Simulation summary

Compound, Method, Work of separation (WoS) [J m-2], Shortest interatomic distance across the interface [Å], Interfacial dipole [eV]
R-3 ZnGeO3(0001) on P-3m1 HfS2(0001), r²SCAN+rVV10, 0.48, 2.56, 0.66